Calculated properties

## AlNbHf2 (Cmcm)
DFT-r2SCAN results
formation energy from the elements: -0.25 eV atom⁻¹